formula	symmetry	system	theory	remark	result
F interstitial in 3:1:2 (In:Ga:Zn) amorphous In-Ga-Zn oxide	-	charge state -1, F⁻ ion bound to In (2.17 Å) and In (2.26 Å)	r²SCAN	a learned potential made the glass	highest harmonic vibrational frequency of the defect atoms (host fixed) 318 1/cm; AIM charge q(F) of that atom -0.80 e
wurtzite-structure AlN containing 16.7 at.% calcium and 16.7 at.% silicon relative to total cations	-	(0001) film, -2% epitaxial strain, one Al₃₂Ca₈Si₈N₄₈ SQS supercell, single-domain state	r²SCAN	the same calculation in r2SCAN+rVV10 missed its lab check; functionals disagree widely	clamped-film piezoelectric coefficient d33,f along the film normal 0.93 pm/V
cubic Sc2O3	Ia-3	B on O's site, in the growth that favours it most, with chemical potentials relative to the elements of -1.35 eV for B and -6.43 eV for O	r²SCAN with HSE06 band edges	an unsure finite-size correction; not checked against measurements	formation energy at the VBM for charge state +5 -13.08 eV; formation energy at the VBM for charge state +4 -10.27 eV
initially pristine α-Al₂O₃(0001) with HF adsorbed at 15.3 nm⁻²	-	1.37 nm² surface cell	r²SCAN+rVV10	a rebuilt layer, which a real surface needn't reach; from a provisional projection	ICOHP_avg,before of retained Al–O back bonds for surface Al that ends up bonded to 3 added F -6.94 eV; mean ICOHP per intact Al–O back bond in the modified surface, surface Al carrying 3 added F -5.28 eV
Al(CH₃)F_ads on molybdenum (110)	-	-	optB88-vdW//rev-vdW-DF2	the same calculation in rev-vdW-DF2 missed its lab check; some starts fell apart, so it may be short-lived	ΔE_form (ref. Al(s), CH₄(g), HF(g), H₂(g)) -2.29 eV
amorphous SiOCN containing 11 atomic percent hydrogen (modeled as Si₄₀O₄₀N₁₈C₁₀H₁₄)	-	reaction Si-N + HCl → Si-Cl + H-N of one molecule with one Si-N bond, averaged over 3 representative bonds	PBE0-D3(BJ) on r²SCAN+rVV10 geometries	the same calculation in r2SCAN+rVV10 missed its lab check on reaction energies; the glass is a bond-switching model; many such bonds gave no path; at some sites the attacked bond doesn't fully break	product-state energy with the free molecule plus empty glass as the zero of energy (negative = more stable) 0.91 eV
gas-phase oxidative addition Ru(chd)(CO)2 + H2 → RuH2(chd)(CO)2	-	chd: 1,3-cyclohexadiene	ωB97M-V//ωB97X-D3(BJ)	this method missed its lab check on transition metals' reaction enthalpies; a species has a lower, rearranged form; the path may end in a higher isomer of the product	Δ_rH(298 K) -57.6 kJ/mol; free enthalpy of reaction Δ_rG at 100 °C and 1 bar -13.4 kJ/mol; free enthalpy of reaction Δ_rG at 200 °C and 1 bar -1.2 kJ/mol; free enthalpy of reaction Δ_rG at 300 °C and 1 bar 11.1 kJ/mol; free enthalpy of reaction Δ_rG at 400 °C and 1 bar 23.5 kJ/mol
beta-Si3N4	P63/m	C on N's site next to P on Si's site, charge 0, on the N site with 3 Si at 1.73 to 1.74 Å, atom: C with 1 P at 1.66 Å and 2 Si at 1.77 to 1.78 Å, part of the defect	r²SCAN ΔSCF	such values missed their lab check	C 1s binding energy minus that of carbon substituting for silicon in charge state 0 -7.44 eV; initial-state contribution to the C 1s core-level shift relative to substitutional C on the Si site in charge state 0 -7.25 eV; final-state relaxation contribution to the C 1s BE shift (reference: C on the Si sublattice at charge 0) -0.19 eV
gas-phase reaction Ga(OMe)3 + H2S → Ga(OMe)2(SH) + MeOH	-	-	transition-state theory on ωB97M(2)//PBE0-D3(BJ)	not checked against measurements; the reactants first form a complex; the barrier from the reactants' complex may be much higher	log10 k_eff (s⁻¹) per molecule at 100 Pa co-reactant pressure and 200 °C 3.7; log10 k_eff (s⁻¹) per molecule at 100 Pa co-reactant pressure and 300 °C 3.4; log10 k_eff (s⁻¹) per molecule at 100 Pa co-reactant pressure and 400 °C 3.3
gas-phase reaction e + Cu(PH₃) → Cu⁺ + PH₃ + 2e	-	-	ωB97M-V//ωB97X-D3(BJ)	not checked against measurements	thermochemical reaction threshold ΔE(0 K) 8.11 eV
dehydrated amorphous SiO₂ with strained, exposed Si sites and 1.4 free OH/nm²	-	C atom (bonded to 2 H and 2 C; C-C 1.52 to 1.53 Å; one of 2 alike) of intact adsorbed HexSH, coverage = 0.69/nm2	r²SCAN on r²SCAN+rVV10 geometries	one small patch, and a learned potential made the glass; the surface is metastable, as it has a lower form	Q_Bader of C (ground state) 0.14 e; C Bader charge (core-hole state, incl. hole charge) -1.06 e; Bader electron gain ΔN of the adsorbate in response to core ionization (overestimates the transferred charge) 0.05; spread of initial-state C 1s binding-energy shifts over like sites (maximum minus minimum) 0.14 eV
bare Cu(111) surface relative to amorphous SiO₂ with 4.1 OH nm⁻²	-	initial uptake of HfCl4 after the inhibitor methanesulfonic acid (100 Pa; a full layer wherever it stays), precursor partial pressure 10 Pa	transition-state theory on r²SCAN+rVV10 (no better than guessing on published processes)	this method missed its lab check on sticking probabilities; first steps on ideal surfaces, not a film's selectivity; one patch of a glass that a learned potential made; the limits are for a further step that takes 1 s or no time; the slab has a lower form; this approach missed its lab check on selectivity; uptake on Cu(111) is rough; uptake on SiO2 may be too low	lower limit of log10 of the uptake-rate ratio Cu(111)/SiO₂ at 150 °C 0.0; lower limit of log10 of the uptake-rate ratio Cu(111)/SiO₂ at 250 °C 6.5; upper limit of log10(R_Cu(111)/R_SiO₂) for uptake at 150 °C 9.6; upper limit of log10(R_Cu(111)/R_SiO₂) for uptake at 250 °C 8.8